With vdW-DF3-opt2, we obtain for ZrI2Cl (Amm2, #38) a calculated widest gap near the Fermi level of 0.632 eV and a calculated gap between filled and empty levels of 0.051 eV.